DD-RSH-CAM gives Li2GeS3 (lithium metathiogermanate) [Imm2] an onset energy of strong light absorption (abs. coeff. 10/μm) of 4.956 eV, a spectral reflectance at 589 nm of 14.18 %, a 589 nm refractive index of 2.208, an extinction coefficient at 589 nm of 0.000, a 193 nm refractive index of 2.867 and an extinction coefficient at 193 nm of 1.072.

HSE06 gives CoSb2-type rhodium diphosphide an onset energy of strong light absorption (abs. coeff. 10/μm) of 1.821 eV, a spectral reflectance at 589 nm of 41.53 %, a 589 nm refractive index of 4.510, an extinction coefficient at 589 nm of 0.703, a 193 nm refractive index of 1.984 and an extinction coefficient at 193 nm of 2.429.

r2SCAN+D3(BJ) gives B1 cadmium monoxide an onset energy of strong light absorption (abs. coeff. 10/μm) of 2.309 eV, a spectral reflectance at 589 nm of 19.89 %, a 589 nm refractive index of 2.542, an extinction coefficient at 589 nm of 0.385, a 193 nm refractive index of 1.970 and an extinction coefficient at 193 nm of 0.697. As measured, it has a refractive index of 2.37 (at 589 nm).

GW (G0W0 from r2SCAN) gives Li10CuAgO8 [C2/m] an onset energy of strong light absorption (abs. coeff. 10/μm) of 3.957 eV, a spectral reflectance at 589 nm of 10.68 %, a 589 nm refractive index of 1.971, an extinction coefficient at 589 nm of 0.000, a 193 nm refractive index of 1.762 and an extinction coefficient at 193 nm of 1.042.

r2SCAN predicts that Mg2AgGaS4 [Fmm2] has an onset energy of strong light absorption (abs. coeff. 10/μm) of 3.656 eV, a spectral reflectance at 589 nm of 16.51 %, a 589 nm refractive index of 2.369, an extinction coefficient at 589 nm of 0.000, a 193 nm refractive index of 2.724 and an extinction coefficient at 193 nm of 1.219.

mBJ predicts that Ba2GeAs2 [P2_1/c] has an onset energy of strong light absorption (abs. coeff. 10/μm) of 1.494 eV, a spectral reflectance at 589 nm of 36.09 %, a 589 nm refractive index of 3.575, an extinction coefficient at 589 nm of 1.203, a 193 nm refractive index of 1.241 and an extinction coefficient at 193 nm of 1.961.

r2SCAN predicts that Na2LaReN4 [C2] has an onset energy of strong light absorption (abs. coeff. 10/μm) of 2.627 eV, a spectral reflectance at 589 nm of 22.41 %, a 589 nm refractive index of 2.798, an extinction coefficient at 589 nm of 0.008, a 193 nm refractive index of 2.250 and an extinction coefficient at 193 nm of 0.977.

AM05 predicts that CdSe (cadmium(II) selenide) [P4_2/mnm] has an onset energy of strong light absorption (abs. coeff. 10/μm) of 2.404 eV, a 193 nm refractive index of 2.012 and an extinction coefficient at 193 nm of 1.798. Experimentally, CdSe (P63mc) has a refractive index of 2.542 (at 1014 nm).

N12 predicts that a neutral Mg-on-S antisite in NaMgSO4F [C2/c] (32-atom cell) has an onset energy of strong light absorption (abs. coeff. 10/μm) of 7.851 eV, a spectral reflectance at 589 nm of 3.401 %, a 589 nm refractive index of 1.402, an extinction coefficient at 589 nm of 0.190, a 193 nm refractive index of 1.689 and an extinction coefficient at 193 nm of 0.056.

rMGGAC predicts that CsRbLiSb [P2_1/m] has an onset energy of strong light absorption (abs. coeff. 10/μm) of 2.381 eV, a spectral reflectance at 589 nm of 23.96 %, a 589 nm refractive index of 2.916, an extinction coefficient at 589 nm of 0.082, a 193 nm refractive index of 1.073 and an extinction coefficient at 193 nm of 0.933.

M08-HX gives Ag2B2SSe3 [P1] an onset energy of strong light absorption (abs. coeff. 10/μm) of 5.471 eV, a spectral reflectance at 589 nm of 17.91 %, a 589 nm refractive index of 2.468, an extinction coefficient at 589 nm of 0.000, a 193 nm refractive index of 3.610 and an extinction coefficient at 193 nm of 1.173.

PBEsol predicts that NaSbSeS [P2/m] has an onset energy of strong light absorption (abs. coeff. 10/μm) of 1.945 eV, a spectral reflectance at 589 nm of 43.96 %, a 589 nm refractive index of 4.792, an extinction coefficient at 589 nm of 0.809, a 193 nm refractive index of 0.750 and an extinction coefficient at 193 nm of 1.501.

LAK predicts that SnSi3S4Te4 [P1] has an onset energy of strong light absorption (abs. coeff. 10/μm) of 2.676 eV, a spectral reflectance at 589 nm of 25.35 %, a 589 nm refractive index of 3.008, an extinction coefficient at 589 nm of 0.234, a 193 nm refractive index of 2.146 and an extinction coefficient at 193 nm of 1.772.

PBEsol gives Cd2Ta2O7 (cadmium pyrotantalate) [C2/m] an onset energy of strong light absorption (abs. coeff. 10/μm) of 3.963 eV, a spectral reflectance at 589 nm of 12.15 %, a 589 nm refractive index of 2.070, an extinction coefficient at 589 nm of 0.000, a 193 nm refractive index of 2.185 and an extinction coefficient at 193 nm of 0.900.

HSE06 predicts that YCuMoWO8 [P1] has an onset energy of strong light absorption (abs. coeff. 10/μm) of 2.333 eV, a spectral reflectance at 589 nm of 23.35 %, a 589 nm refractive index of 2.869, an extinction coefficient at 589 nm of 0.061, a 193 nm refractive index of 2.473 and an extinction coefficient at 193 nm of 1.346.

HSE06 predicts that Cu2ZnGeSe4 [Fmm2] has an onset energy of strong light absorption (abs. coeff. 10/μm) of 1.949 eV, a spectral reflectance at 589 nm of 27.94 %, a 589 nm refractive index of 3.084, an extinction coefficient at 589 nm of 0.663, a 193 nm refractive index of 2.405 and an extinction coefficient at 193 nm of 1.724.

HSE12s predicts that RbAlSe2 [C2/c] has an onset energy of strong light absorption (abs. coeff. 10/μm) of 4.689 eV, a spectral reflectance at 589 nm of 12.04 %, a 589 nm refractive index of 2.063, an extinction coefficient at 589 nm of 0.000, a 193 nm refractive index of 2.728 and an extinction coefficient at 193 nm of 1.317.

MS0 gives CdAl4AsP3S [Pm] an onset energy of strong light absorption (abs. coeff. 10/μm) of 3.692 eV, a spectral reflectance at 589 nm of 22.62 %, a 589 nm refractive index of 2.814, an extinction coefficient at 589 nm of 0.000, a 193 nm refractive index of 2.003 and an extinction coefficient at 193 nm of 2.633.

mBJ predicts that Sn2Ge3STe4 [Cm] has an onset energy of strong light absorption (abs. coeff. 10/μm) of 1.227 eV, a spectral reflectance at 589 nm of 56.67 %, a 589 nm refractive index of 4.650, an extinction coefficient at 589 nm of 3.317, a 193 nm refractive index of 1.231 and an extinction coefficient at 193 nm of 1.843.

rev-vdW-DF2 gives AgH4WNS4 [I-4] an onset energy of strong light absorption (abs. coeff. 10/μm) of 1.927 eV, a spectral reflectance at 589 nm of 33.86 %, a 589 nm refractive index of 3.383, an extinction coefficient at 589 nm of 1.117, a 193 nm refractive index of 1.745 and an extinction coefficient at 193 nm of 1.387.

HSE06 predicts that LaLuW3O12 [Cc] has an onset energy of strong light absorption (abs. coeff. 10/μm) of 5.472 eV, a spectral reflectance at 589 nm of 12.03 %, a 589 nm refractive index of 2.062, an extinction coefficient at 589 nm of 0.000, a 193 nm refractive index of 2.743 and an extinction coefficient at 193 nm of 0.940.

PBEsol gives Cu2CdGeS4 (copper cadmium germanium sulfide) [I-42m] an onset energy of strong light absorption (abs. coeff. 10/μm) of 1.521 eV, a spectral reflectance at 589 nm of 27.27 %, a 589 nm refractive index of 2.874, an extinction coefficient at 589 nm of 0.893, a 193 nm refractive index of 2.254 and an extinction coefficient at 193 nm of 1.910.

SOGGA11-X gives Cd2TaNbO7 [Cm] an onset energy of strong light absorption (abs. coeff. 10/μm) of 7.313 eV, a spectral reflectance at 589 nm of 7.976 %, a 589 nm refractive index of 1.787, an extinction coefficient at 589 nm of 0.000, a 193 nm refractive index of 2.087 and an extinction coefficient at 193 nm of 0.000.

r2SCAN gives SiGe3O8 [P-4] an onset energy of strong light absorption (abs. coeff. 10/μm) of 5.724 eV, a spectral reflectance at 589 nm of 5.452 %, a 589 nm refractive index of 1.609, an extinction coefficient at 589 nm of 0.000, a 193 nm refractive index of 1.928 and an extinction coefficient at 193 nm of 0.433.